LAK on r2SCAN geometries predicts that an O atom (bonded to 3 In and 1 Ga at 1.94 to 2.27 Å) in melt-quenched amorphous InGaZnO₄ (quench rate 3 K/ps) (defect-free, quenched sample 1) (remark: such values missed their lab check; a learned potential made the glass) has a NQCC C_Q for ¹⁷O of 2.67 MHz. HSE06 on r2SCAN geometries predicts that an O atom (bonded to 2 In and 1 Zn at 1.91 to 2.07 Å) in In-Ga-Zn oxide (amorphous, 2:2:1 metal atomic ratio) (defect-free, quenched sample 5) (remark: such values missed their lab check; a learned potential made the glass; the sign means little, as η is near 1) has a NQCC C_Q for ¹⁷O of 4.28 MHz. HSE06 on r2SCAN geometries predicts that an O atom (bonded to 2 In and 2 Zn; 3.64 Å from the defect) at interstitial H (charge -1; as a hydroxyl; nearest metals In at 2.6 Å, In at 2.7 Å, In at 3.0 Å, Zn at 3.0 Å and In at 3.2 Å) in In-Ga-Zn oxide (amorphous, 4:2:3 metal atomic ratio) (remark: such values missed their lab check; a learned potential made the glass; metals trap two of the electrons, and in HSE06 such forms are almost never as stable as charge +1) has a NQCC C_Q for ¹⁷O of 1.79 MHz. LAK on r2SCAN geometries predicts that an O atom (of a hydroxyl; neighbours Zn at 1.97 Å (which has 4 O), Zn at 2.06 Å (4 O), Zn at 2.46 Å (5 O); H at 1.024 Å; 1.02 Å from the defect) at interstitial H (charge +1; as a hydroxyl; nearest metals Zn at 2.2 Å, Zn at 2.3 Å, In at 2.4 Å, Zn at 2.8 Å and In at 2.9 Å) in amorphous In-Zn mixed oxide with a molar In-to-Zn ratio of 1:1 (remark: such values missed their lab check; a learned potential made the glass) has a NQCC C_Q for ¹⁷O of 3.06 MHz and a quadrupolar asymmetry parameter ηQ of 0.82. LAK on r2SCAN geometries predicts that an O atom (bonded to 2 In and 1 Ga at 1.83 to 2.13 Å) (the higher in coupling of 2 such) in In-Ga-Zn oxide (amorphous, 10:1:1 metal atomic ratio) (defect-free, quenched sample 1) (remark: such values missed their lab check; a learned potential made the glass) has a NQCC C_Q for ¹⁷O of 4.26 MHz. HSE06 on r2SCAN geometries gives an O atom (bonded to 2 Ga and 1 Zn; 2.59 Å from the defect) at interstitial H (charge -1; as H on metal; nearest metals Zn at 1.7 Å, Zn at 1.8 Å, Ga at 2.5 Å, Zn at 3.1 Å and Ga at 3.3 Å) in amorphous Ga-Zn mixed oxide with a molar Ga-to-Zn ratio of 1:1 (remark: such values missed their lab check; a learned potential made the glass; usually not the lowest form at this charge) a NQCC C_Q for ¹⁷O of 5.93 MHz. r²SCAN predicts that an O atom (bonded to 2 In and 2 Zn; 3.92 Å from the defect) at an O vacancy holding one H (charge +1; as H on metal; the missing O was bonded to 2 In and 2 Zn; nearest metals Zn at 2.0 Å, Zn at 2.1 Å, In at 2.1 Å, In at 2.4 Å and Zn at 3.4 Å) in amorphous In-Zn mixed oxide with a molar In-to-Zn ratio of 1:2 (remark: such values missed their lab check; a learned potential made the glass) has a NQCC C_Q for ¹⁷O of -1.91 MHz and a quadrupolar asymmetry parameter ηQ of 0.54. r²SCAN predicts that an O atom (bonded to 3 In and 1 Zn; 3.86 Å from the defect) at an O vacancy holding two H (charge +2; as one H on metal and a hydroxyl; the missing O was bonded to 4 In; nearest metals In at 2.0 Å, In at 2.3 Å, In at 2.4 Å, In at 2.7 Å and In at 3.6 Å) in In-Ga-Zn oxide (amorphous, 2:1:1 metal atomic ratio) (remark: such values missed their lab check; a learned potential made the glass) has a NQCC C_Q for ¹⁷O of -2.06 MHz and a quadrupolar asymmetry parameter ηQ of 0.66.